{"formula": "delta-tungsten mononitride", "sg": "P-6m2", "case": "Co replacing W (Co_{W}), site fraction 1/18", "xc": "rev-vdW-DF2", "remark": "doubtful: it includes the strain energy of another functional's geometry", "energy of substitution [eV]": -1.0}
{"formula": "TiTa2C3", "sg": "P-3m1", "case": "N replacing C (N_{C}) (site 4 of 4), site fraction 1/24", "xc": "r2SCAN meta-GGA", "energy of substitution [eV]": -0.9}
{"formula": "La2Ni3CuAs4", "sg": "P-4m2", "case": "Li substituting for Cu, 1 in 4", "xc": "r2SCAN+rVV10", "remark": "doubtful: it includes the strain energy of another functional's geometry", "energy of substitution [eV]": -0.8}
{"formula": "CuLaO2", "sg": "P6_3/mmc", "case": "Ni replacing Cu (Ni_{Cu}), site fraction 1/8", "xc": "vdW-DF-C09", "remark": "doubtful: it includes the strain energy of another functional's geometry", "energy of substitution [eV]": 0.8}
{"formula": "β-lead dioxide", "case": "Sr replacing Pb (Sr_{Pb}), site fraction 1/8", "xc": "MACE-MPA-0+D3(BJ) (machine-learned potential)", "energy of substitution [eV]": -1.0}
{"formula": "MoTaSe2Te2", "sg": "P3m1", "case": "As replacing Te (As_{Te}) (site 1 of 4), site fraction 1/12", "xc": "rVV10", "energy of substitution [eV]": 0.7}
{"formula": "Cu5Pt6", "sg": "P1", "case": "Co replacing Cu (Co_{Cu}) (site 4 of 5), site fraction 1/15", "xc": "MACE-MPA-0 (machine-learned potential)", "energy of substitution [eV]": 0.4}
{"formula": "Ga3In5P4As4", "sg": "P3m1", "case": "Al replacing In (Al_{In}) (site 3 of 5), site fraction 1/15", "xc": "r2SCAN meta-GGA", "remark": "doubtful", "energy of substitution [eV]": -0.7}